{"formula": "gaseous GeMe2⁻", "case": "doublet, anion of: dimethylgermanium", "xc": "ωB97X-D3(BJ)", "E_ZPE [eV]": 1.908}
{"formula": "a free-standing (001) film of 6 cation layers cut from tetragonal (P42/nmc) HfO2", "case": "indexed on a 3.6 × 3.6 × 5.2 Å cell, with 4 H2O taken up on each face per 25 Å² cell", "xc": "LDA on r2SCAN+rVV10 geometries", "remark": "not checked against measurements", "ΔE_bulk of the parent phase relative to the m-phase (P21/c) [meV per cation]": 114.6}
{"formula": "gaseous NbF4(NHtBu)", "xc": "PBE0-D3(BJ)", "shortest Nb-F distance, centre to ligand [Å]": 1.860, "maximum Nb-F distance between the central atom and its ligands [Å]": 1.876, "central-atom-to-ligand Nb-N distance [Å]": 1.925, "intrinsic atomic orbital partial charge on the central niobium [e]": 2.05, "net Bader charge on the Nb center [e]": 2.98}
{"formula": "tantalum hemicarbide (Ta₂C)", "sg": "No. 164", "case": "Si dissolved, chemical potentials bounded by the elemental phases or spontaneous vacancy formation, competing compounds not considered", "xc": "PBEsol on r2SCAN geometries", "remark": "not checked against measurements", "activation energy for interstitial diffusion at equilibrium under Ta-rich conditions, referenced to the most stable site [eV]": 5.04, "activation energy for interstitial diffusion at equilibrium under C-rich conditions, referenced to the most stable site [eV]": 5.26}
{"formula": "hydrolysis of the Ge–Si bond in the SiGe cluster model GeH₃-SiH₃ by H2O in aqueous solution", "case": "direct pathway with no adduct intermediate, in pure water, 3 extra water molecules treated explicitly", "xc": "LC-ωPBE-D3(BJ)/SMD//B3LYP-D4", "remark": "this method missed its lab check; in ωB97M-V/SMD it lies below a neighboring minimum, so is no barrier from that side", "free energy of the second transition state (2 hydrogen transfers) with respect to the isolated reactants at 25 °C [kJ/mol]": 184.0}
{"formula": "amorphous InGaZnO₄ quenched at 270 K/ps", "case": "O atom (bonded to 2 In and 1 Ga; to 3 In and 1 Ga without the defect; 3.22 Å from the defect) at an O vacancy holding two H (charge +2; as one H on metal and a hydroxyl; the missing O was bonded to 2 In and 1 Ga; nearest metals Ga at 1.8 Å, In at 2.4 Å, Zn at 2.9 Å, In at 3.0 Å and In at 3.7 Å)", "xc": "LAK on r2SCAN geometries", "remark": "such values missed their lab check; a learned potential made the glass", "¹⁷O quadrupole coupling constant (C_Q) [MHz]": 3.83}
{"formula": "hydroxylated m-ZrO₂(1̄11) slab carrying 4.5 bridging OH per nm²", "case": "reaction [C4H10O3P]H* + Hf(NMe2)4 → [C4H10O3P]Hf(NMe2)3* + HNMe2 (Hf(NMe2)4 = tetrakis(dimethylamido)hafnium) at a full inhibitor layer of butylphosphonic acid (bound by BuPO3H2 + OH* → PC4H10O3* + H2O; 4.5 per nm²), cell footprint 1.33 nm², gas pressure set to 10 Pa", "xc": "transition-state theory on rev-vdW-DF2//r2SCAN+rVV10", "remark": "not checked against measurements; a product has no bond to the surface, and might desorb; an unconfirmed saddle; other bonds change too; the reference layer relaxed to a lower form; the separated products may be too high; with estimated vibrations", "log10(r_net / s⁻¹) per site at 150 °C, competing reactions neglected": -5.7, "log10(r_net / s⁻¹) per site at 250 °C, competing reactions neglected": -5.7, "log10(r_net / s⁻¹) per site at 350 °C, competing reactions neglected": -5.6}
{"formula": "gaseous (CH3)2CNHNH2", "xc": "ωB97M-V//ωB97X-D3(BJ)", "remark": "not checked against measurements", "adiabatic ionisation energy [eV]": 5.05}